Computed values

Formula	Symmetry	System	Functional	Remark	Result
(101) surface of α-cristobalite SiO2 with a single-silanol density of 4.9 nm⁻²	-	surface O atom (bonded to H and Si, and to Mn of the adsorbate; donating an H bond to O; 0.3 Å below the adsorbate-free surface's top heavy atom) beside the adsorbed product of the step O-H* + Mn(MeCp)(CO)3 → O-Mn(CO)3* + MeCpH, surface coverage 0.61 nm⁻²	PBEsol ΔSCF on r2SCAN+rVV10 geometries	its lab check passed, but had no case like this; the product may have lower forms	E_B(O 1s) (adsorbate-free surface E_vac = 0, calibrated to one experimental line) 538.64 eV; O 1s binding energy shift relative to the substrate peak 0.70 eV
TaB2	P6/mmm	migration of the Be interstitial	RPBE on r2SCAN geometries	not checked against measurements	migration energy for three-dimensional diffusion 2.18 eV; solution energy at the highest saddle point, relative to bulk Be 6.71 eV; energy of the true interstitial relative to the lowest-energy configuration, in which it occupies a host site 1.57 eV; interstitial migration energy E_m along a path that never takes a substitutional site 0.62 eV
Si0.5Ge0.5(100)-(2×1), with one Cl on each dimer atom	-	C atom (in C6H16NSi; bonded to 3 H and C; one of 4 alike) of reacted SiH3(NiPr2) (split into C6H16ClNSi (with Cl from the slab, with no bond to the surface) and H (on Ge)), coverage 0.82 per nm²	r2SCAN+rVV10	one random arrangement of the alloy; other products may be lower	C–H bond length 1.09 Å; d(C–C) 1.53 Å; vertical distance above the highest heavy atom of the adsorbate-free surface 2.9 Å
bare (0001) surface of α-Al2O3	-	surface O atom (bonded to 3 Al, and to Si of the adsorbate; 0.2 Å below the adsorbate-free surface's top heavy atom) beside the adsorbed product of the step SiCl3* → SiCl2* + Cl* (earlier: Si2Cl6 dissociates at its bond to SiCl3; SiCl3 = trichlorosilyl), surface coverage 0.73 nm⁻²	r2SCAN+rVV10	the product may have lower forms	O-Al bond length (min) 1.87 Å; maximum O–Al bond length 2.07 Å; O–Si(ads) bond length 1.74 Å
alpha-GaN	-	nearest-neighbor In_{Ga}–Fe_{Ga} pair, charge +1, spin 2, about Cs symmetry, nucleus: Ga with 4 N at 1.93 to 1.99 Å, 3.24 Å from the atom with the most spin, mean of 2 alike	DD-PBE0 on HSE06 geometries	the isotropic part lacks core polarization	Fermi contact term for ⁶⁹Ga 12.3 MHz; ⁶⁹Ga anisotropic hyperfine parameter b (A∥ = a + 2b) 1.01 MHz
Mo	Im-3m	Ru-N pair (Ru on Mo's site and interstitial N), 108-site supercell, 3.55 Å apart, sharing 2 host neighbours, N beside 6 Mo	r²SCAN	-	V_rel(pair) − ΣV_rel(isolated defects) 0.0 Å^3; maximum host-atom displacement 0.37 Å; Bader charge on Ru -0.82 e; shortest Ru-Mo interatomic distance 2.72 Å; offset Δr(Ru) from the lattice site 0.05 Å; Bader charge on N -1.51 e
single Hf adatom on clean AlN(10-10)	-	-	r2SCAN+rVV10	the adatom is metastable, as it's lower once it enters or rearranges the surface	nearest-neighbor N distance at the lowest-energy site 2.02 Å; height above the topmost atom of the clean surface at the most stable adsorption site 1.51 Å; q_Bader at the most stable adsorption site 1.06 e; magnitude of the adatom's Hirshfeld magnetic moment (spin only) at the lowest-energy site 0.69 Bohr magnetons
monoclinic HfO2	P21/c	W on Hf's site next to a vacancy of O, charge -2, spin 1, on the O site with 3 Hf at a mean 2.08 Å, about C1 symmetry, nucleus: Hf with 7 O at 2.04 to 2.25 Å, 3.83 Å from the atom with the most spin	PBEsol on HSE06 geometries	the ground state is unsure	site spin magnetisation (Voronoi-cell integration) 0.007 electrons
gaseous CoCp(CO)(py)	-	name: carbonyl(cyclopentadienyl)(pyridine)cobalt	binary-encounter-Bethe (BEB) theory on Hartree-Fock orbitals with an ωB97M-V threshold	not checked against measurements; a ground state's spin is unsure	peak total electron-impact ionisation cross-section 27.8 Å²; electron energy E_max at peak ionization cross section 81 eV
amorphous mixed oxide of indium, gallium and zinc in the atomic proportions 1:3:6	-	O atom (of those within 4 Å) whose 1s level changes most at an O vacancy holding one H (charge +1)	LAK ΔSCF on r2SCAN geometries	not checked against measurements; a learned potential made the glass; without the cell's charged background, about 0.2 eV higher per unit of positive charge; some sites include a lasting rearrangement of the glass	mean O 1s core-level binding-energy shift over the 3 sites bonded to 1 In, 1 Ga and 2 Zn (relative to the O mean in the defect-free film) 0.43 eV
gas-phase reaction ZnMe(O2CH) → ZnMe + O2CH	-	-	a collision-limit estimate on CCSD(T)//PBE0-D3(BJ)	not checked against measurements; a large T1 diagnostic; the program warned about an electronic state	log10 k_∞ (s⁻¹), upper bound, 200 °C -33.7; log10 k_∞ (s⁻¹), upper bound, 300 °C -24.6; log10 k_∞ (s⁻¹), upper bound, 400 °C -18.2
(0001)-oriented β-Si3N4 with surface concentrations of 6.0 × 10¹⁴ NH2/cm² and 6.0 × 10¹⁴ NH/cm²	-	C atom (in C2H10HfN3; bonded to 3 H and N; one of 2 alike) of the adsorbed product of the step N-Hf(NH2)(NMe2)2* + NH3 → N-Hf(NH2)2(NMe2)* + HNMe2 (earlier: Hf(NMe2)4 binds at N-H and loses NMe2 as HNMe2, then NH3 replaces the grafted group's NMe2 with NH2, releasing HNMe2), surface coverage 0.67 nm⁻²	PBEsol ΔSCF on r2SCAN+rVV10 geometries	not checked against measurements; the product may have lower forms	core-level shift of C 1s, referenced to C bonded to 3 H and N in isolated Hf(NMe2)4, mean of 8 such atoms -1.77 eV